Computed values

compound & space group & system & functional & remark & substitution energy E$_{sub}$ [eV] \\
\hline
LiBaAs & P-6m2 & Rb substituting for Ba, 1 in 8 & DFT-LDA & doubtful: it includes the strain energy of another functional's geometry & 2.0 \\
3R-molybdenum(IV) sulfide & #160 & vanadium-on-Mo substitution, 1 of 12 replaced & HSE06+D3(BJ) & doubtful: it includes the strain energy of another functional's geometry & 0.1 \\
Zn$_2$HfO$_4$ & #12 & Sb-on-Zn substitution, 1 of 10 replaced & DFT (r2SCAN) & - & 3.2 \\
Sc$_2$ZnVO$_6$ & #1 & F-on-O substitution (site 3 of 6), 1 of 18 replaced & DFT (PBEsol) & - & -0.3 \\
CdHg$_2$S$_2$Se & #36 & Te-on-S substitution, 1 of 12 replaced & DFT (PBEsol) & - & 0.4 \\
HfTiSe$_3$Te & #11 & Bi-on-Ti substitution, 1 of 4 replaced & optB86b-vdW & doubtful: it includes the strain energy of another functional's geometry & 2.9 \\
CoNi$_3$GeSi$_3$ & #146 & Sn-on-Ge substitution, 1 of 4 replaced & PET-MAD-S 1.6 (machine-learned potential) & - & 0.9 \\
Zn$_4$S$_3$Se & #186 & Sb-on-Se substitution, 1 of 6 replaced & DFT-LDA & doubtful: it includes the strain energy of another functional's geometry & 2.5 \\
UPTe & #139 & As-on-P substitution, 1 of 10 replaced & DFT (r2SCAN) & doubtful: it includes the strain energy of another functional's geometry & -0.8 \\
chalcopyrite copper indium telluride & - & Cd-on-In substitution, 1 of 8 replaced & r2SCAN+SOC & doubtful: it includes the strain energy of another functional's geometry & 0.0 \\
MgCdZnSe$_3$ & #156 & I-on-Se substitution (next to 1 Cd and 3 Mg), 1 of 12 replaced & DFT-LDA & doubtful: it includes the strain energy of another functional's geometry & 1.2 \\
ilmenite-type magnesium metagermanate & - & Mo-on-Mg substitution, 1 of 8 replaced & DFT (r2SCAN) & - & 6.2 \\
Cu$_3$NbS$_2$Te$_2$ & #35 & O-on-S substitution, 1 of 8 replaced & SevenNet-0 (machine-learned potential) & - & -0.7 \\
Hf$_3$Cu$_2$Al$_7$ & #12 & Mn-on-Cu substitution, 1 of 6 replaced & DFT (r2SCAN) & - & 0.4 \\
Mg$_2$RuIn & #194 & Sn-on-In substitution, 1 of 8 replaced & MS-B86bl & doubtful: it includes the strain energy of another functional's geometry & -0.5 \\
Y$_2$RhSi$_3$ & #194 & Ta-on-Y substitution (next to 12 Si), 1 of 8 replaced & OFR2 & doubtful: it includes the strain energy of another functional's geometry & 2.8 \\
MnSe & I-4m2 & Al substituting for Mn, 1 in 16 & r2SCAN+rVV10 & - & 1.1 \\
HfNb$_2$C$_2$ & #12 & Zr-on-Hf substitution, 1 of 7 replaced & DFT (r2SCAN) & - & 0.0 \\
IrRhCo$_2$ & #119 & Ni-on-Rh substitution, 1 of 9 replaced & DFT (PBEsol) & - & 0.1 \\
NbWIrO9 & P3 & Cl substituting for O (next to 1 Ir and 1 W), 1 in 27 & hybrid DFT (HSE06) & doubtful: the cell isn't fully relaxed & -1.0 \\
YScB$_4$ & #191 & Ca-on-Y substitution, 1 of 9 replaced & DFT (r2SCAN) & - & 1.3 \\
SrCaAu$_2$Sn$_2$ & #164 & Eu-on-Sr substitution, 1 of 6 replaced & DFT (PBEsol) & - & 0.0 \\
Sc$_5$Pt$_4$Ga & #123 & Al-on-Ga substitution, 1 of 4 replaced & DFT (PBEsol) & - & 0.3 \\
TaVCrC$_2$ & #160 & Si-on-C substitution (next to 3 Ta and 3 V), 1 of 14 replaced & DFT (PBEsol) & - & 3.4 \\